Relaxed structures from a DFT study of Mn on Si's site at the Lomer edge dislocation in Si (Fd-3m)

They can include metastable forms and reference structures, such as a clean host or a free molecule. Learned potentials proposed many of the starting structures, and made any amorphous part.

The defect in the dipole's cell (MnSi559, charge -1, net moment 4 μB), relaxed in r2SCAN:
560
Lattice="19.118 -19.3038 -1.9265 19.1181 19.3038 1.9234 0 0 15.3992" pbc="T T T"
Si 29.313 -4.663 -0.068
Si 19.204 -17.246 0
Si 21.219 -15.866 -0.001
Si 17.402 -15.829 0.006
Si 15.892 -11.683 -0.001
Si 19.63 -11.738 -0.001
Si 23.467 -11.736 -0.001
Si 12.126 -11.559 0
Si 25.444 -10.374 0
Si 10.194 -10.294 0
Si 14.049 -10.295 0
Si 17.781 -10.321 -0.001
Si 21.551 -10.344 -0.002
Si 8.274 -6.475 0
Si 12.114 -6.474 -0.001
Si 15.823 -6.312 0
Si 19.526 -6.195 -0.001
Si 23.395 -6.162 -0.004
Si 27.338 -6.055 -0.003
Si 31.287 -6.057 -0.001
Si 10.194 -5.24 0
Si 6.493 -5.024 0
Si 13.896 -5.025 -0.001
Si 17.573 -4.816 -0.002
Si 21.387 -4.805 -0.004
Si 25.281 -4.729 -0.018
Si 33.344 -4.73 -0.018
Si 9.004 -1.245 -0.001
Si 11.385 -1.246 0
Si 5.417 -0.765 0.001
Si 14.971 -0.764 -0.001
Si 1.551 -0.706 0.001
Si 18.837 -0.706 0
Si 22.704 -0.659 -0.003
Si 35.921 -0.658 -0.004
Si 26.591 -0.516 -0.023
Si 32.035 -0.515 -0.022
Si 29.312 -3.106 1.841
Si 18.849 -18.592 1.923
Si 17.586 -14.479 1.929
Si 21.396 -14.496 1.925
Si 19.535 -13.102 1.926
Si 23.395 -13.136 1.925
Si 15.824 -12.995 1.924
Si 10.194 -9.014 1.925
Si 14.049 -9.011 1.924
Si 17.781 -8.985 1.924
Si 21.551 -8.952 1.923
Si 25.442 -8.942 1.927
Si 29.312 -8.925 1.921
Si 8.263 -7.749 1.925
Si 12.125 -7.749 1.924
Si 15.892 -7.624 1.924
Si 19.624 -7.562 1.923
Si 23.467 -7.566 1.921
Si 27.363 -7.494 1.922
Si 10.194 -3.994 1.924
Si 6.585 -3.723 1.925
Si 13.805 -3.723 1.924
Si 17.386 -3.459 1.923
Si 21.212 -3.433 1.921
Si 25.16 -3.339 1.913
Si 33.465 -3.34 1.913
Si 8.506 -2.479 1.924
Si 11.883 -2.48 1.925
Si 4.989 -2.099 1.925
Si 15.399 -2.098 1.923
Si 19.194 -2.052 1.923
Si 23.051 -2.016 1.918
Si 35.572 -2.016 1.918
Si 27.044 -1.879 1.888
Si 31.581 -1.879 1.889
Si 7.941 1.896 1.925
Si 12.447 1.895 1.925
Si 3.942 2.023 1.926
Si 16.446 2.023 1.925
Si 20.302 2.057 1.925
Si 24.083 2.115 1.932
Si 34.542 2.116 1.932
Si 27.624 2.471 1.911
Si 30.999 2.471 1.912
Si 10.194 3.111 1.925
Si 6.046 3.344 1.925
Si 14.341 3.343 1.925
Si 18.287 3.438 1.925
Si 22.104 3.474 1.931
Si 25.701 3.718 1.922
Si 32.922 3.718 1.922
Si 29.312 3.988 1.921
Si 8.257 7.482 1.925
Si 12.131 7.482 1.925
Si 16.039 7.567 1.926
Si 19.877 7.566 1.925
Si 23.613 7.622 1.923
Si 27.38 7.745 1.923
Si 10.194 8.924 1.924
Si 14.062 8.929 1.926
Si 17.955 8.959 1.925
Si 21.725 8.984 1.924
Si 25.457 9.008 1.924
Si 23.683 12.993 1.924
Si 16.111 13.142 1.923
Si 19.98 13.109 1.925
Si 18.119 14.499 1.922
Si 21.933 14.487 1.923
Si 19.198 -17.25 3.848
Si 21.214 -15.868 3.848
Si 17.389 -15.841 3.848
Si 15.891 -11.682 3.849
Si 19.632 -11.734 3.849
Si 12.125 -11.559 3.849
Si 10.194 -10.294 3.85
Si 14.048 -10.295 3.849
Si 17.781 -10.321 3.849
Si 21.553 -10.342 3.848
Si 8.274 -6.474 3.85
Si 12.115 -6.474 3.849
Si 15.826 -6.311 3.849
Si 19.53 -6.194 3.848
Si 23.397 -6.163 3.846
Si 27.35 -6.03 3.837
Si 31.274 -6.03 3.837
Si 10.194 -5.24 3.849
Si 6.491 -5.024 3.849
Si 13.898 -5.025 3.849
Si 17.577 -4.816 3.848
Si 21.393 -4.804 3.846
Si 25.287 -4.732 3.842
Si 33.337 -4.733 3.842
Si 29.312 -4.561 3.814
Si 9.004 -1.245 3.849
Si 11.385 -1.246 3.85
Si 14.976 -0.765 3.849
Si 1.541 -0.709 3.85
Si 18.847 -0.709 3.849
Si 22.721 -0.667 3.846
Si 35.903 -0.666 3.845
Si 26.666 -0.548 3.835
Si 31.959 -0.548 3.836
Si 7.547 0.544 3.849
Si 12.841 0.544 3.849
Si 3.605 0.668 3.85
Si 16.783 0.668 3.849
Si 20.657 0.712 3.848
Si 24.528 0.769 3.845
Si 34.097 0.77 3.845
Si 28.12 1.245 3.843
Si 30.503 1.244 3.843
Si 25.61 5.02 3.846
Si 33.014 5.02 3.846
Si 29.312 5.233 3.847
Si 23.682 6.309 3.848
Si 27.392 6.47 3.848
Si 31.232 6.47 3.848
Si 21.725 10.32 3.849
Si 25.458 10.292 3.849
Si 17.955 10.351 3.849
Si 16.039 11.737 3.848
Si 19.881 11.741 3.849
Si 23.615 11.68 3.849
Si 12.144 11.809 3.849
Si 22.12 15.844 3.848
Si 18.294 15.871 3.847
Si 20.312 17.252 3.848
Si 23.467 -11.734 3.85
Si 25.445 -10.37 3.851
Si 5.412 -0.766 3.85
Si 10.194 4.573 3.85
Si 6.17 4.741 3.85
Si 14.217 4.741 3.851
Si 18.111 4.808 3.85
Si 21.921 4.824 3.854
Si 8.232 6.036 3.85
Si 12.156 6.036 3.851
Si 16.11 6.167 3.851
Si 19.972 6.201 3.852
Si 14.065 10.361 3.854
Si 18.849 -18.593 5.774
Si 17.585 -14.479 5.768
Si 21.394 -14.498 5.772
Si 19.534 -13.103 5.77
Si 23.393 -13.139 5.772
Si 15.823 -12.996 5.774
Si 10.194 -9.014 5.774
Si 14.049 -9.011 5.774
Si 17.782 -8.984 5.773
Si 21.553 -8.951 5.773
Si 25.451 -8.928 5.772
Si 29.312 -8.92 5.773
Si 8.262 -7.749 5.774
Si 12.125 -7.749 5.774
Si 15.893 -7.624 5.774
Si 19.626 -7.561 5.773
Si 23.47 -7.563 5.773
Si 27.378 -7.471 5.773
Si 10.194 -3.994 5.774
Si 6.584 -3.723 5.774
Si 13.805 -3.723 5.774
Si 17.388 -3.46 5.773
Si 21.216 -3.435 5.773
Si 25.164 -3.34 5.772
Si 33.46 -3.341 5.773
Si 29.312 -3.106 5.772
Si 8.506 -2.479 5.774
Si 11.883 -2.48 5.774
Si 4.987 -2.099 5.775
Si 15.401 -2.099 5.773
Si 19.197 -2.053 5.773
Si 23.056 -2.018 5.773
Si 35.568 -2.018 5.772
Si 27.056 -1.888 5.772
Si 31.568 -1.888 5.773
Si 7.94 1.895 5.774
Si 12.448 1.895 5.774
Si 3.938 2.021 5.775
Si 16.45 2.022 5.774
Si 20.309 2.054 5.773
Si 24.105 2.098 5.773
Si 34.52 2.098 5.772
Si 27.623 2.473 5.772
Si 31 2.472 5.773
Si 10.194 3.11 5.774
Si 6.044 3.342 5.774
Si 14.343 3.342 5.774
Si 18.292 3.436 5.774
Si 22.117 3.462 5.774
Si 25.702 3.72 5.773
Si 32.921 3.72 5.772
Si 29.312 3.988 5.773
Si 8.257 7.486 5.775
Si 12.131 7.486 5.775
Si 16.038 7.569 5.777
Si 19.875 7.569 5.774
Si 23.614 7.622 5.773
Si 27.381 7.744 5.773
Si 10.194 8.931 5.774
Si 14.061 8.933 5.778
Si 17.953 8.961 5.774
Si 21.725 8.984 5.774
Si 25.458 9.008 5.773
Si 23.681 12.993 5.773
Si 16.109 13.141 5.773
Si 19.976 13.11 5.773
Si 18.112 14.5 5.772
Si 21.929 14.488 5.773
Si 19.203 -17.247 7.697
Si 21.218 -15.867 7.697
Si 17.402 -15.83 7.691
Si 15.892 -11.683 7.698
Si 19.63 -11.738 7.697
Si 23.467 -11.735 7.694
Si 12.126 -11.559 7.698
Si 25.444 -10.372 7.693
Si 10.194 -10.295 7.699
Si 14.049 -10.296 7.698
Si 17.781 -10.321 7.698
Si 21.551 -10.344 7.696
Si 8.274 -6.474 7.699
Si 12.115 -6.474 7.699
Si 15.826 -6.311 7.699
Si 19.53 -6.194 7.698
Si 23.397 -6.163 7.699
Si 27.35 -6.029 7.708
Si 31.274 -6.03 7.709
Si 10.194 -5.24 7.699
Si 6.491 -5.024 7.699
Si 13.898 -5.025 7.699
Si 17.577 -4.816 7.698
Si 21.393 -4.804 7.699
Si 25.287 -4.732 7.703
Si 33.337 -4.733 7.703
Si 29.312 -4.561 7.731
Si 9.004 -1.246 7.699
Si 11.385 -1.246 7.699
Si 5.412 -0.766 7.699
Si 14.976 -0.765 7.698
Si 1.54 -0.709 7.7
Si 18.848 -0.709 7.699
Si 22.722 -0.667 7.7
Si 35.903 -0.666 7.698
Si 26.666 -0.548 7.709
Si 31.959 -0.548 7.709
Si 7.546 0.544 7.699
Si 12.841 0.544 7.699
Si 3.605 0.668 7.7
Si 16.783 0.668 7.698
Si 20.657 0.711 7.699
Si 24.528 0.769 7.701
Si 34.097 0.769 7.699
Si 28.119 1.245 7.702
Si 30.503 1.244 7.703
Si 10.194 4.573 7.699
Si 6.17 4.741 7.698
Si 14.217 4.741 7.699
Si 18.112 4.806 7.698
Si 21.921 4.824 7.693
Si 25.61 5.02 7.699
Si 33.014 5.019 7.699
Si 29.312 5.233 7.699
Si 8.232 6.037 7.699
Si 12.155 6.036 7.699
Si 16.112 6.164 7.699
Si 19.972 6.201 7.696
Si 23.682 6.309 7.698
Si 27.392 6.469 7.697
Si 31.231 6.469 7.697
Si 21.724 10.32 7.698
Si 25.457 10.293 7.698
Si 14.055 10.376 7.699
Si 17.953 10.351 7.699
Si 16.037 11.74 7.699
Si 19.879 11.743 7.698
Si 23.614 11.68 7.698
Si 12.128 11.833 7.699
Si 22.117 15.844 7.698
Si 18.29 15.869 7.699
Si 20.308 17.251 7.698
Si 18.86 -18.59 9.623
Si 17.585 -14.48 9.622
Si 21.396 -14.496 9.621
Si 19.534 -13.103 9.622
Si 23.395 -13.136 9.62
Si 15.824 -12.995 9.624
Si 10.194 -9.015 9.624
Si 14.049 -9.012 9.623
Si 17.781 -8.985 9.623
Si 21.55 -8.954 9.622
Si 25.441 -8.943 9.617
Si 29.312 -8.925 9.624
Si 8.263 -7.75 9.624
Si 12.125 -7.749 9.623
Si 15.891 -7.625 9.623
Si 19.624 -7.563 9.622
Si 23.466 -7.567 9.624
Si 27.361 -7.495 9.622
Si 10.194 -3.994 9.624
Si 6.585 -3.723 9.624
Si 13.805 -3.723 9.623
Si 17.386 -3.459 9.623
Si 21.212 -3.434 9.625
Si 25.16 -3.339 9.632
Si 33.465 -3.34 9.633
Si 8.506 -2.479 9.623
Si 11.883 -2.48 9.624
Si 4.989 -2.099 9.625
Si 15.399 -2.098 9.623
Si 19.194 -2.052 9.624
Si 23.051 -2.016 9.628
Si 35.572 -2.016 9.627
Si 7.941 1.895 9.623
Si 12.447 1.895 9.623
Si 3.942 2.022 9.623
Si 16.447 2.022 9.623
Si 20.303 2.057 9.622
Si 24.082 2.116 9.614
Si 34.542 2.116 9.613
Si 27.624 2.472 9.633
Si 30.999 2.47 9.634
Si 10.194 3.11 9.623
Si 6.046 3.343 9.623
Si 14.341 3.342 9.623
Si 18.288 3.437 9.623
Si 22.104 3.474 9.616
Si 25.701 3.718 9.624
Si 32.922 3.717 9.623
Si 29.312 3.988 9.624
Si 8.257 7.485 9.623
Si 12.131 7.485 9.623
Si 16.039 7.568 9.621
Si 19.877 7.566 9.622
Si 23.613 7.622 9.622
Si 27.38 7.745 9.622
Si 10.194 8.931 9.624
Si 14.061 8.933 9.619
Si 17.955 8.959 9.623
Si 21.725 8.984 9.622
Si 25.457 9.008 9.622
Si 23.681 12.993 9.623
Si 16.109 13.141 9.626
Si 19.976 13.11 9.624
Si 18.112 14.5 9.625
Si 21.929 14.487 9.623
Si 29.312 -3.104 9.704
Si 27.043 -1.878 9.656
Si 31.581 -1.879 9.657
Si 19.205 -17.245 11.548
Si 21.22 -15.865 11.547
Si 17.399 -15.833 11.548
Si 15.893 -11.682 11.548
Si 19.63 -11.738 11.548
Si 23.467 -11.736 11.546
Si 12.126 -11.559 11.549
Si 25.444 -10.375 11.545
Si 10.194 -10.295 11.549
Si 14.049 -10.295 11.548
Si 17.781 -10.321 11.548
Si 21.551 -10.344 11.547
Si 8.274 -6.475 11.549
Si 12.114 -6.475 11.548
Si 15.823 -6.312 11.548
Si 19.526 -6.195 11.547
Si 23.395 -6.162 11.548
Si 27.336 -6.057 11.547
Si 31.287 -6.056 11.548
Si 10.194 -5.24 11.549
Si 6.493 -5.025 11.549
Si 13.896 -5.025 11.548
Si 17.573 -4.816 11.548
Si 21.387 -4.805 11.55
Si 9.004 -1.246 11.548
Si 11.385 -1.246 11.549
Si 5.417 -0.765 11.549
Si 14.971 -0.764 11.548
Si 1.551 -0.706 11.549
Si 18.837 -0.706 11.547
Si 22.704 -0.659 11.55
Si 35.921 -0.658 11.548
Si 7.549 0.545 11.549
Si 12.838 0.545 11.548
Si 3.611 0.669 11.549
Si 16.777 0.67 11.548
Si 20.646 0.714 11.548
Si 24.496 0.796 11.533
Si 34.129 0.796 11.533
Si 10.194 4.573 11.548
Si 6.171 4.741 11.548
Si 14.217 4.741 11.548
Si 18.11 4.808 11.547
Si 21.921 4.823 11.547
Si 25.608 5.02 11.548
Si 33.015 5.02 11.548
Si 29.312 5.237 11.547
Si 8.232 6.036 11.547
Si 12.156 6.036 11.547
Si 16.11 6.167 11.547
Si 19.972 6.2 11.547
Si 23.681 6.309 11.548
Si 27.391 6.47 11.547
Si 31.233 6.47 11.546
Si 17.956 10.349 11.548
Si 21.725 10.319 11.547
Si 25.457 10.292 11.547
Si 14.065 10.361 11.544
Si 19.881 11.741 11.548
Si 23.615 11.68 11.547
Si 12.144 11.809 11.55
Si 22.12 15.844 11.548
Si 20.312 17.252 11.549
Si 25.28 -4.73 11.563
Si 29.311 -4.664 11.609
Si 33.344 -4.73 11.564
Si 26.589 -0.515 11.567
Si 32.035 -0.515 11.568
Si 28.115 1.225 11.553
Si 30.508 1.224 11.554
Si 16.04 11.736 11.55
Si 18.294 15.871 11.55
Si 18.86 -18.59 13.474
Si 17.585 -14.48 13.474
Si 21.397 -14.496 13.473
Si 19.534 -13.103 13.473
Si 23.395 -13.137 13.472
Si 15.825 -12.995 13.473
Si 10.194 -9.014 13.474
Si 14.049 -9.012 13.473
Si 17.781 -8.985 13.473
Si 21.55 -8.953 13.472
Si 25.441 -8.945 13.472
Si 29.312 -8.931 13.472
Si 8.263 -7.749 13.474
Si 12.125 -7.749 13.474
Si 15.892 -7.624 13.473
Si 19.624 -7.562 13.473
Si 23.467 -7.567 13.472
Si 27.363 -7.502 13.473
Si 10.194 -3.995 13.474
Si 6.589 -3.724 13.474
Si 13.8 -3.724 13.473
Si 17.372 -3.46 13.473
Si 21.179 -3.432 13.472
Si 25.102 -3.304 13.472
Si 33.522 -3.305 13.473
Mn 29.312 -2.951 13.471
Si 8.508 -2.479 13.473
Si 11.88 -2.48 13.474
Si 4.997 -2.098 13.474
Si 15.39 -2.098 13.473
Si 19.173 -2.051 13.473
Si 23.009 -2.022 13.473
Si 35.614 -2.022 13.472
Si 26.957 -1.857 13.47
Si 31.668 -1.856 13.473
Si 7.942 1.896 13.473
Si 12.446 1.896 13.473
Si 3.943 2.023 13.474
Si 16.445 2.023 13.473
Si 20.301 2.059 13.473
Si 24.086 2.112 13.473
Si 34.539 2.113 13.472
Si 27.628 2.474 13.472
Si 30.995 2.473 13.473
Si 10.194 3.111 13.473
Si 6.047 3.344 13.473
Si 14.341 3.343 13.473
Si 18.286 3.439 13.473
Si 22.107 3.471 13.473
Si 25.702 3.717 13.472
Si 32.921 3.716 13.472
Si 29.312 3.993 13.472
Si 8.257 7.482 13.473
Si 12.131 7.482 13.473
Si 16.039 7.567 13.473
Si 19.877 7.566 13.473
Si 23.613 7.622 13.473
Si 27.38 7.744 13.473
Si 10.194 8.924 13.474
Si 14.062 8.929 13.472
Si 17.955 8.959 13.474
Si 21.725 8.984 13.473
Si 25.457 9.008 13.473
Si 23.683 12.992 13.472
Si 16.111 13.141 13.475
Si 19.979 13.109 13.473
Si 18.118 14.499 13.476
Si 21.932 14.487 13.473
Si 7.549 0.545 15.399
Si 12.838 0.546 15.399
Si 3.611 0.67 15.4
Si 16.777 0.67 15.399
Si 20.646 0.714 15.398
Si 24.497 0.795 15.412
Si 34.129 0.796 15.411
Si 28.115 1.225 15.391
Si 30.509 1.224 15.391
Si 10.194 4.572 15.399
Si 6.171 4.741 15.399
Si 14.217 4.74 15.399
Si 18.11 4.808 15.399
Si 21.921 4.823 15.399
Si 25.608 5.02 15.396
Si 33.015 5.02 15.396
Si 29.312 5.237 15.397
Si 8.232 6.035 15.399
Si 12.156 6.035 15.399
Si 16.11 6.167 15.399
Si 19.972 6.2 15.399
Si 23.681 6.309 15.397
Si 27.391 6.47 15.398
Si 31.233 6.47 15.397
Si 17.956 10.349 15.399
Si 21.725 10.32 15.398
Si 25.457 10.292 15.398
Si 14.065 10.359 15.399
Si 16.039 11.736 15.399
Si 19.881 11.742 15.398
Si 23.615 11.68 15.398
Si 12.143 11.802 15.399
Si 22.134 15.844 15.398
Si 18.327 15.872 15.399
Si 20.332 17.253 15.398
